First-principles data

HSE06 run on Ti4Ta2C3S3 (space group C2/c) finished: theoretical VBM–CBM gap = 0.00 eV
r2SCAN run on Nb3Mn8Si (space group P3m1) finished: main component Vzz of the EFG tensor at Si = -1.83 ×10²¹ V/m², silicon electric field gradient (EFG) asymmetry parameter = 0.78
r2SCAN run on Cu2CoSe4 (space group C2/m) finished: Co–Se nearest-neighbor distance = 2.40 Å, Cu–Se nearest-neighbor distance = 2.44 Å
r2SCAN run on Y4Ni3Ru (space group P4/mmm) finished: volume-normalized absorption cross section of a small nanosphere in water (400–700 nm) = 21 μm²/μm³, volume-normalized absorption cross section of a small nanosphere in water (700–1350 nm) = 6.6 μm²/μm³
r2SCAN run on tetragonal MnFeAs finished: total magnetic moment per atom = 0.93 μB per atom
r²SCAN+rVV10 shifted to the HSE06 gap run on ordered TcSe0.5S1.5 (space group P-1) finished: long-wavelength refractive index = 3.67, ε∞ = 13.4, n(589 nm) = 4.67, long-wavelength birefringence = 0.995, optical birefringence at 589 nm = 2.107, optical absorption edge at 1 μm⁻¹ (direct transitions only) = 1.43 eV
r2SCAN run on Ta2Mn3Ir (space group R-3m) finished: DOS(EF) = 0.83 per eV per atom
r²SCAN+rVV10 run on C6H8CuN10O2 (space group P2_1/c) finished: mean Bader effective charge QB of Cu = 1.24 e, mean Bader effective charge QB of C = 1.01 e, mean Bader effective charge QB of O = -1.21 e, mean Bader effective charge QB of N = -0.64 e, mean Bader effective charge QB of H = 0.19 e
HSE06 run on SrCaAg2P2 (space group P-3m1) finished: theoretical VBM–CBM gap = 0.85 eV
r2SCAN run on TaRhIrCu (space group F-43m) finished: unscreened plasma energy of the conduction electrons = 3.02 eV, energy of the lowest plasmon mode = 15.41 eV, solar absorptance of an opaque sample = 43 %, daylight transmission at 10 nm thickness = 22 %, interband ε2 averaged over 800–2500 nm = 46
r²SCAN+U run on MnAsO2 (space group P-1) finished: Mn–O nearest-neighbor distance = 1.94 Å, As–O nearest-neighbor distance = 2.07 Å
r²SCAN+rVV10 run on Sr8Bi4OF2 (space group I4/mmm) finished: me* = 0.55 mₑ
r²SCAN+rVV10 run on C21H14BrNO (space group P-1) finished: C 2p orbital occupancy per atom = 2.7, occupied C 2p band center relative to the valence band maximum = -5.40 eV, H 1s orbital occupancy per atom = 0.7, occupied H 1s band center relative to the valence band maximum = -6.30 eV, O 2p orbital occupancy per atom = 3.8, occupied O 2p band center relative to the valence band maximum = -6.05 eV
r2SCAN run on Cs3Sr2F7 (space group I4/mmm) finished: volume per atom = 22.9 Å³/atom
r²SCAN+rVV10 run on K2DyBiSe4 (space group P2/m) finished: density of states effective mass for electrons = 0.53 mₑ, effective density of states at the conduction band edge at room temperature = 9.8e+18 cm^-3, energy of the next conduction band above the lowest one = 0.52 eV, hole effective mass mp* = 1.2 mₑ, density-of-states mass md* for holes = 2.4 mₑ, effective density of states at the valence band edge at room temperature = 9.2e+19 cm^-3
r²SCAN+U run on Fe(SeO3)F (space group P2_1/c) finished: me* = 44.00 mₑ